DFT results

Task: estimate the r²SCAN result for MgNiPd4Ga2 (space group P4/mmm, No. 123).
Answer: optical reflectivity R at 450 nm 56 %, optical reflectivity R at 550 nm 60 %, optical reflectivity R at 633 nm 66 % and optical reflectivity R at 650 nm 67 %

Task: estimate the r²SCAN result for Zr4SnSiC2 (space group P-6m2, No. 187).
Answer: optical reflectivity R at 450 nm 49 %, optical reflectivity R at 550 nm 48 %, optical reflectivity R at 633 nm 49 % and optical reflectivity R at 650 nm 50 %

Task: estimate the r²SCAN result for SrAu6Si (space group R-3m, No. 166).
Answer: optical reflectivity R at 450 nm 58 %, optical reflectivity R at 550 nm 63 %, optical reflectivity R at 633 nm 63 % and optical reflectivity R at 650 nm 62 %

Task: estimate the r²SCAN result for RuCuZnGa (space group F-43m, No. 216).
Answer: optical reflectivity R at 450 nm 42 %, optical reflectivity R at 550 nm 51 %, optical reflectivity R at 633 nm 56 % and optical reflectivity R at 650 nm 58 %

Q: What does r²SCAN give for PdPt4Au4 (space group I4/mmm)?
A: The optical reflectivity R at 450 nm is 59 %, the optical reflectivity R at 550 nm is 65 %, the optical reflectivity R at 633 nm is 68 % and the optical reflectivity R at 650 nm is 69 %.

Q: What does r²SCAN give for ScMn4Al8 (space group I4/mmm, No. 139)?
A: The optical reflectivity R at 450 nm is 52 %, the optical reflectivity R at 550 nm is 54 %, the optical reflectivity R at 633 nm is 57 % and the optical reflectivity R at 650 nm is 57 %.

Q: What does r²SCAN give for DyRh2Si2 (space group I4/mmm, No. 139)?
A: The optical reflectivity R at 450 nm is 41 %, the optical reflectivity R at 550 nm is 55 %, the optical reflectivity R at 633 nm is 57 % and the optical reflectivity R at 650 nm is 58 %.

Task: estimate the r²SCAN result for Ca2Ag3Ga4Al (space group P-4m2, No. 115).
Answer: optical reflectivity R at 450 nm 47 %, optical reflectivity R at 550 nm 51 %, optical reflectivity R at 633 nm 62 % and optical reflectivity R at 650 nm 65 %

Q: What does r2SCAN+rVV10 give for LaY2Sb3 (space group Immm, No. 71)?
A: The optical reflectivity R at 450 nm is 38 %, the optical reflectivity R at 550 nm is 38 %, the optical reflectivity R at 633 nm is 38 % and the optical reflectivity R at 650 nm is 38 %.

Task: estimate the r²SCAN result for Sc4As3Te (space group Cmmm, No. 65).
Answer: optical reflectivity R at 450 nm 39 %, optical reflectivity R at 550 nm 37 %, optical reflectivity R at 633 nm 36 % and optical reflectivity R at 650 nm 36 %

Task: estimate the r²SCAN result for Ca2LaRh (space group Cmcm).
Answer: optical reflectivity R at 450 nm 48 %, optical reflectivity R at 550 nm 54 %, optical reflectivity R at 633 nm 53 % and optical reflectivity R at 650 nm 52 %

Task: estimate the r²SCAN result for Y2Au3Al4Ge (space group P-4m2, No. 115).
Answer: optical reflectivity R at 450 nm 52 %, optical reflectivity R at 550 nm 51 %, optical reflectivity R at 633 nm 49 % and optical reflectivity R at 650 nm 50 %

Q: What does r²SCAN give for Y2NiGa3 (space group Cm)?
A: The optical reflectivity R at 450 nm is 48 %, the optical reflectivity R at 550 nm is 48 %, the optical reflectivity R at 633 nm is 52 % and the optical reflectivity R at 650 nm is 52 %.

Q: What does r²SCAN give for W2Ni21B6 (space group Fm-3m, No. 225)?
A: The optical reflectivity R at 450 nm is 53 %, the optical reflectivity R at 550 nm is 56 %, the optical reflectivity R at 633 nm is 60 % and the optical reflectivity R at 650 nm is 60 %.

Task: estimate the r²SCAN result for Pd3Pt (space group Cmmm, No. 65).
Answer: optical reflectivity R at 450 nm 69 %, optical reflectivity R at 550 nm 72 %, optical reflectivity R at 633 nm 75 % and optical reflectivity R at 650 nm 76 %

Task: estimate the r²SCAN result for W2MoAl4Ge2 (space group C2).
Answer: optical reflectivity R at 450 nm 44 %, optical reflectivity R at 550 nm 44 %, optical reflectivity R at 633 nm 45 % and optical reflectivity R at 650 nm 46 %

Task: estimate the r²SCAN result for MgHf2Cu6 (space group P6/mmm, No. 191).
Answer: optical reflectivity R at 450 nm 50 %, optical reflectivity R at 550 nm 57 %, optical reflectivity R at 633 nm 68 % and optical reflectivity R at 650 nm 69 %

Task: estimate the r²SCAN result for Pd2Ga (space group Pnma, No. 62).
Answer: optical reflectivity R at 450 nm 52 %, optical reflectivity R at 550 nm 59 %, optical reflectivity R at 633 nm 63 % and optical reflectivity R at 650 nm 63 %

Task: estimate the r²SCAN result for Cu3Au8 (space group C2/m, No. 12).
Answer: optical reflectivity R at 450 nm 50 %, optical reflectivity R at 550 nm 60 %, optical reflectivity R at 633 nm 71 % and optical reflectivity R at 650 nm 74 %

Task: estimate the r²SCAN result for Ca3Zn4Ga2 (space group C2/m, No. 12).
Answer: optical reflectivity R at 450 nm 56 %, optical reflectivity R at 550 nm 60 %, optical reflectivity R at 633 nm 61 % and optical reflectivity R at 650 nm 60 %

Task: estimate the r²SCAN result for Nb3In (space group P4/mmm, No. 123).
Answer: optical reflectivity R at 450 nm 52 %, optical reflectivity R at 550 nm 61 %, optical reflectivity R at 633 nm 58 % and optical reflectivity R at 650 nm 58 %

Task: estimate the r²SCAN result for alpha-ThSi2-type lanthanum digermanide.
Answer: optical reflectivity R at 450 nm 50 %, optical reflectivity R at 550 nm 56 %, optical reflectivity R at 633 nm 55 % and optical reflectivity R at 650 nm 56 %

Q: What does r²SCAN give for NbRhSi (space group Pnma, No. 62)?
A: The optical reflectivity R at 450 nm is 53 %, the optical reflectivity R at 550 nm is 55 %, the optical reflectivity R at 633 nm is 58 % and the optical reflectivity R at 650 nm is 58 %.

Task: estimate the r²SCAN result for Rh7Sb (space group Fm-3m, No. 225).
Answer: optical reflectivity R at 450 nm 66 %, optical reflectivity R at 550 nm 74 %, optical reflectivity R at 633 nm 76 % and optical reflectivity R at 650 nm 75 %

Q: What does r²SCAN give for Y3MgCo2 (space group P4/mmm, No. 123)?
A: The optical reflectivity R at 450 nm is 50 %, the optical reflectivity R at 550 nm is 51 %, the optical reflectivity R at 633 nm is 49 % and the optical reflectivity R at 650 nm is 49 %.

Task: estimate the r²SCAN result for La2Sc2Si2O (space group I4/mmm, No. 139).
Answer: optical reflectivity R at 450 nm 41 %, optical reflectivity R at 550 nm 42 %, optical reflectivity R at 633 nm 46 % and optical reflectivity R at 650 nm 47 %

Task: estimate the r²SCAN result for Ti4C3P (space group R-3m, No. 166).
Answer: optical reflectivity R at 450 nm 48 %, optical reflectivity R at 550 nm 47 %, optical reflectivity R at 633 nm 46 % and optical reflectivity R at 650 nm 46 %

Task: estimate the r²SCAN result for barium monosilicide (BaSi) (space group Pnma, No. 62).
Answer: optical reflectivity R at 450 nm 45 %, optical reflectivity R at 550 nm 37 %, optical reflectivity R at 633 nm 37 % and optical reflectivity R at 650 nm 38 %

Task: estimate the r²SCAN result for B2 YCd (space group Pm-3m).
Answer: optical reflectivity R at 450 nm 45 %, optical reflectivity R at 550 nm 48 %, optical reflectivity R at 633 nm 49 % and optical reflectivity R at 650 nm 49 %

Q: What does r²SCAN give for ordered Mg0.25Zn0.75Al3 (space group P4/mmm, No. 123)?
A: The optical reflectivity R at 450 nm is 89 %, the optical reflectivity R at 550 nm is 88 %, the optical reflectivity R at 633 nm is 83 % and the optical reflectivity R at 650 nm is 82 %.

Task: estimate the r²SCAN result for YHgTl (space group P-3m1).
Answer: optical reflectivity R at 450 nm 57 %, optical reflectivity R at 550 nm 58 %, optical reflectivity R at 633 nm 58 % and optical reflectivity R at 650 nm 59 %

Q: What does r²SCAN give for TiTaNb4 (space group C2/m, No. 12)?
A: The optical reflectivity R at 450 nm is 53 %, the optical reflectivity R at 550 nm is 50 %, the optical reflectivity R at 633 nm is 55 % and the optical reflectivity R at 650 nm is 58 %.